Simulation summary

Task: estimate the B3LYP-D4/C-PCM with no outer waters result for aqueous [Pt(NH3)(OH)4(H2O)] (octahedral, singlet).
Answer: O-H bond length of the most positive H 0.976 Å, zero-point energy 311.5 kJ/mol and coordination number of Pt 6

Task: estimate the B3LYP-D4/C-PCM with no outer waters result for aqueous [Hf(C10H14N2O8)(H2O)2]²⁺ (square antiprismatic, singlet, ligand bound by 2 amine N and 4 carboxyl O, protonated at carboxyl O ×2; ligand, in any protonation state: ethylenediaminetetraacetate).
Answer: O-H bond length of the most positive H 0.980 Å, zero-point energy 824.3 kJ/mol and coordination number of Hf 8

Task: estimate the B3LYP-D4/C-PCM with no outer waters result for [Ge(C6H4O2)(H2O)]⁰(aq) (trigonal pyramidal, singlet, ligand bound by 2 phenolic O; ligand, in any protonation state: catecholate).
Answer: O-H bond length of the most positive H 0.973 Å, zero-point energy 292.9 kJ/mol and coordination number of Ge 3

Q: What does B3LYP-D4/C-PCM with no outer waters give for the aqueous species Hf(C2H4NO2)(OH)(H2O)4²⁺ (pentagonal bipyramidal, singlet, ligand bound by 1 O on N and 1 carbonyl O, protonated at amide N; ligand, in any protonation state: acetohydroxamate)?
A: The O-H bond length of the most positive H is 0.972 Å, the zero-point energy is 468.1 kJ/mol and the coordination number of Hf is 7.